First-principles data

a collision-limit estimate on PBE0-D3(BJ) gives the gas-phase reaction [Pb(NMe2)2]2 → 2 Pb(NMe2)2 (remark: not checked against measurements) a log10 of the upper-bound first-order rate constant (s⁻¹) in the high-pressure limit at 200 °C of 5.0, a log10 of the upper-bound first-order rate constant (s⁻¹) in the high-pressure limit at 300 °C of 7.6 and a log10 of the upper-bound first-order rate constant (s⁻¹) in the high-pressure limit at 400 °C of 9.4.
a collision-limit estimate on r²SCAN-D4//PBE0-D3(BJ) gives the gas-phase reaction Cu(acac)(NH3) → Cu(acac) + NH3 (acac: acetylacetonato) (remark: not checked against measurements) a log10 of the upper-bound first-order rate constant (s⁻¹) in the high-pressure limit at 200 °C of 2.9, a log10 of the upper-bound first-order rate constant (s⁻¹) in the high-pressure limit at 300 °C of 5.3 and a log10 of the upper-bound first-order rate constant (s⁻¹) in the high-pressure limit at 400 °C of 7.0.
a collision-limit estimate on r²SCAN-D4//PBE0-D3(BJ) predicts that the gas-phase reaction Ni(MeCp)2 → Ni(MeCp) + MeCp (remark: not checked against measurements) has a log10 of the upper-bound first-order rate constant (s⁻¹) in the high-pressure limit at 200 °C of -20.7, a log10 of the upper-bound first-order rate constant (s⁻¹) in the high-pressure limit at 300 °C of -13.6 and a log10 of the upper-bound first-order rate constant (s⁻¹) in the high-pressure limit at 400 °C of -8.6.
a collision-limit estimate on r²SCAN-D4//PBE0-D3(BJ) predicts that the gas-phase reaction ZrCp2(OH)2 → ZrCp2(OH) + OH (remark: not checked against measurements) has a log10 of the upper-bound first-order rate constant (s⁻¹) in the high-pressure limit at 200 °C of -29.0, a log10 of the upper-bound first-order rate constant (s⁻¹) in the high-pressure limit at 300 °C of -20.7 and a log10 of the upper-bound first-order rate constant (s⁻¹) in the high-pressure limit at 400 °C of -14.9.
a collision-limit estimate on r²SCAN-D4//PBE0-D3(BJ) predicts that the gas-phase reaction Pt(CO)4 → Pt(CO)3 + CO (remark: not checked against measurements) has a log10 of the upper-bound first-order rate constant (s⁻¹) in the high-pressure limit at 200 °C of 10.2, a log10 of the upper-bound first-order rate constant (s⁻¹) in the high-pressure limit at 300 °C of 11.6 and a log10 of the upper-bound first-order rate constant (s⁻¹) in the high-pressure limit at 400 °C of 12.5.
a collision-limit estimate on PBE0-D3(BJ) gives the gas-phase reaction GeH3Me → GeH3 + Me (remark: not checked against measurements) a log10 of the upper-bound first-order rate constant (s⁻¹) in the high-pressure limit at 200 °C of -17.1, a log10 of the upper-bound first-order rate constant (s⁻¹) in the high-pressure limit at 300 °C of -11.0 and a log10 of the upper-bound first-order rate constant (s⁻¹) in the high-pressure limit at 400 °C of -6.7.
a collision-limit estimate on r²SCAN-D4//PBE0-D3(BJ) predicts that the gas-phase reaction Hf(NMe2)(OH)3 → Hf(OH)3 + NMe2 (remark: not checked against measurements) has a log10 of the upper-bound first-order rate constant (s⁻¹) in the high-pressure limit at 200 °C of -20.2, a log10 of the upper-bound first-order rate constant (s⁻¹) in the high-pressure limit at 300 °C of -13.4 and a log10 of the upper-bound first-order rate constant (s⁻¹) in the high-pressure limit at 400 °C of -8.7.
a collision-limit estimate on PBE0-D3(BJ) gives the gas-phase reaction SiMe2(OH)2 → SiMe(OH)2 + Me (remark: not checked against measurements) a log10 of the upper-bound first-order rate constant (s⁻¹) in the high-pressure limit at 200 °C of -23.3, a log10 of the upper-bound first-order rate constant (s⁻¹) in the high-pressure limit at 300 °C of -15.9 and a log10 of the upper-bound first-order rate constant (s⁻¹) in the high-pressure limit at 400 °C of -10.8.